Task: estimate the r²SCAN result for BiScOsO₆ (space group P3̄1c).
Answer: Vzz(Os) -0.25 ×10²¹ V/m², EFG asymmetry parameter η at the Os site 0.00, size of the Os NMR quadrupolar coupling CQ 5.10 MHz and highest-frequency Os NQR line 2.55 MHz

Q: What does r²SCAN give for ziesite (copper divanadate) (at 300 K)?
A: The median mean free path of heat-carrying phonons is 10 nm and the median phonon lifetime (heat-carrying modes) is 3.8 ps.

Task: estimate the r²SCAN result for Sr₄HgF₁₀ (space group I4/m).
Answer: Vzz(Hg) 0.121 ×10²¹ V/m² and EFG asymmetry parameter η at the Hg site 0.00

Task: estimate the r²SCAN result for Ca₂NpIr₃ (space group R3̄m).
Answer: Vzz(Ir) 52.2 ×10²¹ V/m² and EFG asymmetry parameter η at the Ir site 0.01

Task: estimate the HSE06 with spin–orbit coupling result for free holes in CuIn₂PS₂ (space group I4̄m2).
Answer: maximum S²σ/τ at 300 K for abs(S) ≥ 100 μV/K 14 ×10¹⁰ W/(m K² s)

Task: estimate the r2SCAN+rVV10 result for MgAl₂TeSe₃ (space group P1).
Answer: 1D u_rms(Mg) at 0 K 0.062 Å, 1D u_rms(Al) at 0 K 0.053 Å, 1D u_rms(Te) at 0 K 0.041 Å and 1D u_rms(Se) at 0 K 0.046 Å

Q: What does r²SCAN give for the 197Au Mössbauer spectrum of Au2Ge2Bi (space group I4/mmm)?
A: The ΔEQ(Au) is -1.48 mm/s, the Vzz(Au) is -14.0 ×10²¹ V/m² and the EFG asymmetry parameter η at the Au site is 0.00.

Task: estimate the r²SCAN result for CdSiAsP (space group I2₁2₁2₁).
Answer: 1D u_rms(Cd) at 298 K 0.114 Å, 1D u_rms(Si) at 298 K 0.085 Å, 1D u_rms(As) at 298 K 0.090 Å and 1D u_rms(P) at 298 K 0.090 Å

Task: estimate the r2SCAN with spin–orbit coupling result for Ta₄FeP (space group P4/mcc).
Answer: orbital moment μL of Ta for spins parallel to the a axis 0.005 μ_B

Task: estimate the revPBE+D3 result for ZrCl₃ (zirconium(III) chloride) (space group P6₃/mcm).
Answer: net magnetic moment μ 0.0 μ_B/atom

Q: What does r2SCAN with HSE06 band edges give for chlorine incorporated on the oxygen sublattice (ClO) in ScInO₃ (space group R3̄)?
A: The number of unpaired electrons (q = -1) is 0.00.

Q: What does r²SCAN give for amorphous SiO₂/largely crystalline HfO₂ with a layer of Mo-Ti oxide containing 75% Mo and 25% Ti (remark: a learned potential made the glass; the threshold shift missed its lab check)?
A: The Vt shift is -0.393 V and the formation energy E_f per cation (crystalline oxide reference) is -0.016 eV.